Computed values

HSE06 predicts that As on Ga's site next to Be on Ga's site in zinc-blende GaAs (space group F-43m) has a binding energy (positive if they attract) (As_Ga(+2) + Be_Ga(-1) → As_Ga–Be_Ga(+1)) of 0.57 eV, a binding energy (positive if they attract) (As_Ga(+1) + Be_Ga(-1) → As_Ga–Be_Ga(0)) of 0.32 eV and a binding energy (positive if they attract) (As_Ga(0) + Be_Ga(-1) → As_Ga–Be_Ga(-1)) of 0.07 eV.
r²SCAN predicts that F on O's site next to Ge on In's site in bixbyite In2O3 (space group Ia-3) has a binding energy (positive if they attract) (F_O(+1) + Ge_In(+1) → F_O–Ge_In(+2)) of -0.26 eV.
HSE06 predicts that Si_In-Se_P in zinc-blende InP (space group F-43m) has a binding energy (positive if they attract) (Fermi level at the valence band's top) of -0.58 eV, a binding energy (positive if they attract) (Fermi level at mid-gap) of -0.58 eV, a binding energy (positive if they attract) (Fermi level at the conduction band's bottom) of -0.58 eV and a binding energy (positive if they attract) (between neutral defects) of -0.58 eV.
r²SCAN gives Al on Zr's site next to interstitial H in monoclinic ZrO2 (space group P21/c) a binding energy (positive if they attract) (Al_Zr(0) + H_i(+1) → Al_Zr–H_i(+1)) of 0.45 eV, a binding energy (positive if they attract) (Al_Zr(-1) + H_i(+1) → Al_Zr–H_i(0)) of 0.73 eV and a binding energy (positive if they attract) (Al_Zr(-1) + H_i(-1) → Al_Zr–H_i(-2)) of 0.06 eV.
r²SCAN predicts that V_Sb-Te_Sb in zinc-blende GaSb (space group F-43m) (remark: Te_Sb–v_Sb(0) can rearrange into a lower defect; the host may rearrange around Te_Sb–v_Sb(0); Te_Sb–v_Sb can rearrange into a lower defect; v_Sb(-1) can rearrange into a lower defect; v_Sb can rearrange into a lower defect) has a binding energy (positive if they attract) (Te_Sb(+1) + v_Sb(-1) → Te_Sb–v_Sb(0)) of 0.70 eV.
r²SCAN gives Hf_Ge-Al_Ge in hexagonal GeO2 a binding energy (positive if they attract) (Al_Ge(0) + Hf_Ge(0) → Al_Ge–Hf_Ge(0)) of 0.04 eV and a binding energy (positive if they attract) (Al_Ge(-1) + Hf_Ge(0) → Al_Ge–Hf_Ge(-1)) of -0.11 eV.
HSE06 gives Sn_C-P_C in C (space group Fd-3m) (remark: P_C–Sn_C(-1) may not be converged) a binding energy (positive if they attract) (P_C(0) + Sn_C(0) + e⁻ → P_C–Sn_C(-1)) of -0.88 eV.
HSE06 predicts that H_i-V_Hf in ordered Hf0.5Zr0.5O2 (space group Pc) (ordered alloy) (remark: the host may rearrange around v_Hf–H_i(0); v_Hf(0) can rearrange into a lower defect; the host may rearrange around v_Hf(0); v_Hf can rearrange into a lower defect) has a binding energy (positive if they attract) (between neutral defects) of 5.18 eV.
r²SCAN predicts that Ga_Si-Be_Si in 4H-SiC has a binding energy (positive if they attract) (Be_Si(0) + Ga_Si(0) → Be_Si–Ga_Si(0)) of 0.25 eV, a binding energy (positive if they attract) (Be_Si(0) + Ga_Si(-1) → Be_Si–Ga_Si(-1)) of 0.19 eV, a binding energy (positive if they attract) (Be_Si(-1) + Ga_Si(-1) → Be_Si–Ga_Si(-2)) of -0.36 eV and a binding energy (positive if they attract) (Be_Si(-2) + Ga_Si(-1) → Be_Si–Ga_Si(-3)) of -0.97 eV.
HSE06 gives Cu_i-In_Hf in monoclinic HfO2 (space group P2_1/c) (remark: the host may rearrange around In_Hf–Cu_i(-2)) a binding energy (positive if they attract) (In_Hf(-1) + Cu_i(-1) → In_Hf–Cu_i(-2)) of 0.13 eV.
HSE06 predicts that V_Ga-F_O in beta-Ga2O3 (remark: v_Ga(+2) can rearrange into a lower defect; the host may rearrange around v_Ga(+2); v_Ga can rearrange into a lower defect) has a binding energy (positive if they attract) (Fermi level at the host's own trapped hole's level) of -0.77 eV.
r²SCAN predicts that Al on Si's site next to Hf on Si's site in α-quartz SiO2 (space group P3221) has a binding energy (positive if they attract) (Al_Si(0) + Hf_Si(0) → Al_Si–Hf_Si(0)) of -0.06 eV and a binding energy (positive if they attract) (Al_Si(-1) + Hf_Si(0) → Al_Si–Hf_Si(-1)) of -0.16 eV.
HSE06 gives B on Si's site next to P on Si's site in Si2N2O (space group Cmc21) (remark: some electrons of B_Si–P_Si(-4) may be the host's own; B_Si–P_Si(-4) may not be converged; the host may rearrange around B_Si–P_Si(-4); some electrons of P_Si(-3) may be the host's own) a binding energy (positive if they attract) (Fermi level at the conduction band's bottom) of -1.16 eV.
HSE06 predicts that H_i-P_Te in zinc-blende CdTe (remark: the host may rearrange around P_Te(+1)) has a binding energy (positive if they attract) (Fermi level at the valence band's top) of 1.05 eV.
HSE06 gives H_i-F_O in hafnon (HfSiO4) (remark: some electrons of F_O–H_i(-4) may be the host's own; the host may rearrange around F_O(-1)) a binding energy (positive if they attract) (F_O(-1) + H_i(-1) + 2 e⁻ → F_O–H_i(-4)) of 0.32 eV.
HSE06 gives V_N-Ge_Ga in α-GaN a binding energy (positive if they attract) (Ge_Ga(+1) + v_N(+1) → Ge_Ga–v_N(+2)) of -0.54 eV, a binding energy (positive if they attract) (Ge_Ga(+1) + v_N(0) → Ge_Ga–v_N(+1)) of 0.36 eV and a binding energy (positive if they attract) (Ge_Ga(+1) + v_N(-1) → Ge_Ga–v_N(0)) of 1.08 eV.